Simulation summary

Ca2Br3F (Pn-3m, No. 224); r²SCAN+D3(BJ)-ATM (remark: doubtful: the cell and its end members may not have kept one structure); alloy formation enthalpy from the Fm-3m parent compounds CaF2 and CaBr2: 244.9 meV per atom